Computed values

We ran r2SCAN on a Fe dopant on a Co site (next to 4 Co, 4 Ru and 4 Ta) in intermetallic Ta2Ru3Co3 in P-4m2 (1 out of 12) and found that its substitutional energy is -0.83 eV.

When a Mo dopant on an Al site (12-fold site) in epsilon-Fe5Al8 (1 out of 16) is calculated with r2SCAN (remark: doubtful), the substitutional energy is 1.34 eV.

We ran PBEsol on a Pt dopant on a Hg site in zinc-blende HgS (1 out of 16) (remark: doubtful: it includes the strain energy of another functional's geometry) and found that its substitutional energy is 1.42 eV.

We ran HSE06 on a Pt dopant on a Ga site in NaCl-type GaTe (1 out of 27) (remark: doubtful) and found that its substitutional energy is -1.04 eV.

When a Na dopant on a Bi site in rhombohedral Ba2BiTaO6 (1 out of 4) is calculated with MS0 (remark: doubtful: it includes the strain energy of another functional's geometry), the substitutional energy is 0.15 eV.

When a Fe dopant on a Zn site in potassium lithium zinc oxide (KLiZnO2) in C2/m (1 out of 6) is calculated with HSE06 (remark: doubtful: it includes the strain energy of another functional's geometry), the substitutional energy is 0.00 eV.

When As substituting for Sn (site 2 of 2) in ScRu4Sn3 in I4/mmm (1 in 12) is calculated with r2SCAN (remark: doubtful), the substitutional energy is 0.49 eV.

We ran PBEsol+D3(BJ) on As substituting for N (site 2 of 3) in In4N3P in Pm (1 in 12) (remark: doubtful: it includes the strain energy of another functional's geometry) and found that its substitutional energy is 0.74 eV.

When a Ga dopant on a B site in yttrium boride (YB6) in Pm-3m (1 out of 24) is calculated with HSE06, the substitutional energy is 3.55 eV.

We ran PBEsol on a Ti dopant on a Sc site in scandium zirconium nitride (Sc2Zr3N4) in P-3m1 (1 out of 8) (remark: doubtful) and found that its substitutional energy is 0.70 eV.

When a Cd dopant on a Ga site (site 3 of 7) in InGa7Te3Se5 in P3m1 (1 out of 21) is calculated with r2SCAN+D3(BJ)-ATM (remark: doubtful: it includes the strain energy of another functional's geometry), the substitutional energy is 1.13 eV.

We ran AM05 on a Hg dopant on a B site (site 1 of 2) in InAl3B2As6 in P1 (1 out of 4) (remark: doubtful: it includes the strain energy of another functional's geometry) and found that its substitutional energy is -0.94 eV.

We ran PET-OMat-S (machine-learned potential) on a Lu dopant on a Ti site (site 2 of 2) in D024 TiPt3 (1 out of 8) and found that its substitutional energy is -0.95 eV.

When a H dopant on an O site (6-fold site) in strontium copper oxide (SrCu2O3) in Cmmm (1 out of 18) is calculated with r2SCAN, the substitutional energy is 2.87 eV.

We ran PET-OMAD-S (machine-learned potential) on an Ag dopant on an Au site in yttrium gold silicide (YAuSi) in P31m (1 out of 9) and found that its substitutional energy is 0.56 eV.

When a Sn dopant on a Mg site in intermetallic MgTi in P4/nmm (1 out of 18) is calculated with HSE06 (remark: doubtful: it includes the strain energy of another functional's geometry), the substitutional energy is -0.56 eV.

We ran HSE06 on a Sb dopant on a Si site (site 2 of 2) in LuSi2NbO8 in I-4 (1 out of 8) (remark: doubtful: it includes the strain energy of another functional's geometry) and found that its substitutional energy is 7.06 eV.

When Co substituting for Ni in SrNiO3 in Pm-3m (1 in 8) is calculated with PBEsol (remark: doubtful), the substitutional energy is -1.12 eV.

We ran MS-PBEl on a Pd dopant on a Ni site in intermetallic TaNi4Cu in F-43m (1 out of 16) (remark: doubtful: it includes the strain energy of another functional's geometry) and found that its substitutional energy is 0.42 eV.

We ran PBEsol on a Si dopant on a C site in scandium carbide (Sc2C) in P-3m1 (1 out of 9) and found that its substitutional energy is 1.57 eV.

We ran r2SCAN+D3(BJ) on a Cl dopant on a Se site (next to 1 Ag and 3 Pt) in platinum silver selenide (Pt2AgSe4) in P2/m (1 out of 16) and found that its substitutional energy is 0.54 eV.

We ran HSE06+D3(BJ) on a Lu dopant on a Sn site in tetragonal SnO (1 out of 16) and found that its substitutional energy is -3.34 eV.

When a Li dopant on a Zn site (site 1 of 2) in intermetallic Ti12AgZn3 in P4/mmm (1 out of 6) is calculated with PBEsol, the substitutional energy is 1.83 eV.

When a Mg dopant on a Ca site in beta-CaB2H8 in P4_2/m (1 out of 4) is calculated with HSE06, the substitutional energy is 2.04 eV.